{"formula": "Ta2Nb2TiC5", "sg": "R3m", "case": "Hf substituting for Nb (site 2 of 2), 1 in 8", "xc": "r²SCAN", "density of states within about 0.4 eV of the Fermi level [states/eV per atom]": 0.308}
{"formula": "Sc4GeAsTe2", "sg": "P2/m", "case": "Al substituting for As, 1 in 4", "xc": "r²SCAN", "density of states within about 0.4 eV of the Fermi level [states/eV per atom]": 0.293}
{"formula": "Au4InSn2", "sg": "Pbam", "case": "(010) surface, 10.4 Å film", "xc": "r2SCAN+SOC", "density of states within about 0.2 eV of the Fermi level [states/eV per atom]": 0.339}
{"formula": "CaSc4Zn5", "sg": "P4/mmm", "case": "(101) surface, 9.9 Å film", "xc": "PET-OMat-S (machine-learned potential)", "surface energy [J/m²]": 1.18}
{"formula": "Au2In", "sg": "I4/mcm", "case": "(101) surface, 11.4 Å film", "xc": "HSE12s", "density of states within about 0.2 eV of the Fermi level [states/eV per atom]": 0.342}
{"formula": "SnSi10C", "sg": "Pm", "case": "V_Si⁰ (site 7 of 10), 48-atom cell, μ_i = μ_i(pure element)", "xc": "LDA", "remark": "doubtful: it includes the strain energy of another functional's geometry", "formation energy [eV]": 3.50}
{"formula": "intermetallic Fe3Ga", "sg": "I4/mmm", "xc": "PBEsol", "net magnetic moment [μB per atom]": 1.47}
{"formula": "Cs2Rb2Cd4SbAs3", "sg": "I4mm", "xc": "vdW-DF-cx", "remark": "doubtful: it includes the strain energy of another functional's geometry", "formation energy [eV per atom]": -0.51}
{"formula": "HgI2Cl", "sg": "P1", "case": "Te substituting for I (site 3 of 4), 1 in 16", "xc": "r2SCAN+D3(BJ)", "computed widest gap near the Fermi level [eV]": 0.945, "computed gap between filled and empty levels [eV]": 0.945}
{"formula": "hafnium platinum sulfide Hf3PtS8", "sg": "P2/m", "case": "2D slab, 2-layer-thick film", "xc": "LDA", "electron affinity [eV]": 5.38}
{"formula": "magnesium ruthenium rhodium silicide MgRuRhSi", "sg": "F-43m", "case": "(110) facet, 12.6 Å thin film", "xc": "HSE06", "remark": "doubtful: it includes the strain energy of another functional's geometry", "surface energy [J/m²]": 1.99}
{"formula": "hafnium zirconium tantalum sulfide Hf2ZrTaS8", "sg": "Cm", "xc": "optB86b-vdW", "density of states within about 0.4 eV of the Fermi level [states/eV per atom]": 0.290}
{"formula": "Fe2SrOSe2", "sg": "Pmmn", "case": "S_Se, sublattice concentration 1/8", "xc": "BEEF-vdW", "remark": "not the ground state", "net spin moment of the cell [μB]": 32, "largest spin moment on one atom [μB]": 3.423}
{"formula": "primitive tetragonal Rh4YB4", "case": "S_B, sublattice concentration 1/16", "xc": "N12", "remark": "doubtful: it includes the strain energy of another functional's geometry", "substitution energy [eV]": 1.13}
{"formula": "Sc5AsTe5", "sg": "C2/m", "case": "Lu substituting for Sc (site 3 of 3), 1 in 20", "xc": "r²SCAN", "lattice constant a [Å]": 12.96, "lattice constant b [Å]": 5.816, "lattice constant c [Å]": 8.184, "mean distance from the doped site to its 6 nearest neighbours [Å]": 2.933, "change in volume per atom [%]": 0.569}
{"formula": "vanadium germanide V5Ge", "sg": "Cmmm", "case": "(010) facet, 12.2 Å thin film", "xc": "PBEsol", "density of states within about 0.2 eV of the Fermi level [states/eV per atom]": 1.221}